Compound & Space group & System & Functional & Remark & Result & observed \\
\hline
Ba2ZnBi2 & Cmc2_1, #36 & - & LDA & doubtful: it includes the strain energy of another functional's geometry & E_f -0.7 eV atom⁻¹ & - \\
chalcopyrite CuGaS2 & - & Ru atom occupying a Cu lattice site (Ru_Cu), 1 of 10 replaced & GGA-PBEsol & - & M_tot per cell 3 μ_B; maximum local spin moment 1.500 μ_B & - \\
Cd2TaNbO7 & Cm, #8 & - & mTASK & doubtful & mh* (harmonic average over directions) 1.850 m_0 & - \\
SiSTe & P-1, #2 & Al atom occupying a Si lattice site (Al_Si), 1 of 12 replaced & r2SCAN+D3(BJ) & doubtful: it includes the strain energy of another functional's geometry & substitution energy E_sub -0.3 eV & - \\
Cd2Zn3O5 & Imm2, #44 & Ag atom occupying a Cd lattice site (Ag_Cd), 1 of 6 replaced & DD-RSH-CAM & - & calculated maximum gap around the Fermi energy 1.918 eV; calculated HOMO-LUMO energy gap ΔEHL 1.918 eV; M_tot per cell 1 μ_B; maximum local spin moment 0.412 μ_B & Cd0.4Zn0.6O (alloy, wurtzite, P63mc): optical gap = 2.95 eV (direct, electrodeposited polycrystalline film, optical transmission) \\
Y2Pd6B & Fm-3m, #225 & neutral Pd-on-Y antisite defect (Pd_Y), vs. pure elements, 36 atoms/cell & optB86b-vdW & doubtful: it includes the strain energy of another functional's geometry & ΔEf 2.3 eV & - \\
La2Pd5Zn2 & P4/mmm, #123 & neutral vacant La site (Va_La) (16-fold site), vs. pure elements, 36 atoms/cell & SevenNet-l3i5 (machine-learned potential) & - & ΔEf 3.3 eV & - \\
CaLa & - & (110)-oriented film, parent-cubic {100} orientation, with a thickness of about 10 Å & BEEF-vdW & - & calculated VBM–CBM gap 0.0 eV & - \\
V2MoO6 (101) & P4_2/mnm, #136 & film 8.1 angstroms in thickness & GGA-PBEsol & - & surface energy per unit area 1.1 J/m2 & - \\
Fe3Ga2 & R-3m, #166 & - & GGA-PBEsol & - & average volume per atom 12 A^3/atom & - \\
IrNi3B2 (001) & C2/m, #12 & film 12.0 angstroms in thickness & r²SCAN & - & surface energy per unit area 2.3 J/m2 & - \\
Nb2Co8NiAl & P3m1 & - & GGA-PBEsol & - & lattice parameter along the a axis 4.636 Å; cell parameter along the c axis 7.506 Å & - \\
MgLaNi4 & F-43m, #216 & - & r²SCAN & - & lattice parameter along the a axis 7.073 Å & a = 7.179 Å (MgCu4Sn type) \\
TaTiW4Re8 & Amm2 & - & MACE-MPA-0 (machine-learned potential) & - & transverse sound velocity vt of the polycrystalline aggregate 2.366 km s⁻¹; Debye temperature derived from elastic moduli 318.3 K & - \\
AuTlS2 (100) & P4/mbm, #127 & film 7.4 angstroms in thickness & MACE-MPA-0 (machine-learned potential) & - & surface energy per unit area 0.1 J/m2 & - \\
MgLaGa2Al (100) & I-4m2, #119 & film 6.5 angstroms in thickness & HSE & - & calculated VBM–CBM gap 0.0 eV & - \\